DFT results

| formula | space group | system | functional | remark | result |
|---|---|---|---|---|---|
| tetragonal MgMn$_{5}$O$_{8}$ | I$\bar{4}$m2 | substitutional Re impurity at the Mn site (Re$_{Mn}$) (site 1 of 2), 1 out of 10 | SCAN | not the ground state | total magnetic moment per cell 41.95 Bohr magnetons; maximum site-projected spin moment 4.468 Bohr magnetons |
| TiCoPtGa | - | (100)-oriented slab, ≈10-Å-thick layer | r²SCAN | - | density of states N(E) averaged over approximately E$_{F}$ ± 0.2 eV 0.687 states/eV per atom |
| zircon-type bismuth vanadate | - | substitutional Br impurity at the O site (Br$_{O}$), 1 out of 24 | PBEsol | doubtful | calculated widest band gap in the vicinity of the Fermi level 2.227 eV |
| Ca$_{3}$Mg$_{3}$In$_{2}$Ga | - | (10$\bar{1}$0)-oriented slab, thickness: approx. 14 Å, indexing: ordered cell, substitution: Ba for outermost Ca | HISS | - | workfunction 2.63 eV |
| monoclinic Ca$_{2}$HfPbO$_{6}$ | P2$_{1}$/c | (010) surface plane, 8.7 Å thin film | PBEsol | - | ionization energy 6.21 eV |
| triclinic HgVO$_{3}$ | P$\bar{1}$ | freestanding sheet, 2-layer slab | N12-SX | - | ionization energy 8.21 eV |
| tetragonal IrCuZnGa | I$\bar{4}$m2 | (100) surface plane, 3.8 Å thin film | HSE12 | - | density of states N(E) averaged over approximately E$_{F}$ ± 0.2 eV 0.254 states/eV per atom |
| 1T-cobalt diselenide | - | freestanding sheet, 3-layer slab | HSE06 | - | workfunction 6.13 eV |
| tetragonal ordered Ag$_{2}$Te$_{0.5}$S$_{2.5}$ | I4/m | - | PBEsol | - | volume 18.5 Å^3/atom |
| Ru5Si3 | P63/mcm | neutral Si vacancy, 32-atom cell | HSEsol | - | density of states N(E) averaged over approximately E$_{F}$ ± 0.4 eV 0.471 states/eV per atom |
| trigonal Sc$_{3}$NiGa$_{2}$Al$_{3}$ | P31m | substitutional Cd impurity at the Ga site (Cd$_{Ga}$), 1 out of 6 | AM05 | - | density of states N(E) averaged over approximately E$_{F}$ ± 0.4 eV 0.382 states/eV per atom |
| monoclinic Ta$_{2}$WGe$_{3}$Si$_{3}$ | C2 | - | optB88-vdW | doubtful: it includes the strain energy of another functional's geometry | E$_{form}$ -0.04 eV per atom |